First-principles data

We ran PW6B95-D3(BJ)//ωB97X-D3(BJ) on the gas-phase abstraction MoOCl4 + SiCl3 → MoOCl3 + SiCl4 (remark: the same calculation in ωB97M-V missed its lab check on transition metals' reaction enthalpies) and found that its ΔrH(298 K) is -250.5 kJ/mol.

When the gas-phase oxidative addition Rh(EtCp) + HCl → RhH(EtCp)Cl is calculated with PBE0-D3(BJ)//ωB97X-D3(BJ) (remark: the same calculation in ωB97M-V missed its lab check on transition metals' reaction enthalpies), the ΔrH(298 K) is -202.2 kJ/mol.

We ran rev-vdW-DF2//PBE0-D3(BJ) on the gas-phase reaction Ni(tmeda)Cl2 → NiCl2 + tmeda (tmeda: tetramethylethylenediamine) (remark: not checked against measurements) and found that its ΔrH(298 K) is 178.7 kJ/mol.

When the gas-phase reaction GeH3(OiPr) → GeH2 + iPrOH is calculated with CCSD(T)//PBE0-D3(BJ) (remark: not checked against measurements), the ΔH_rxn at 298 K is 170.1 kJ/mol.